First-principles data

r2SCAN run on Sr₂RhPt₃ (space group R-3m) finished: interband ε2 (3 eV) = 8.6, interband ε2 (5 eV) = 6.4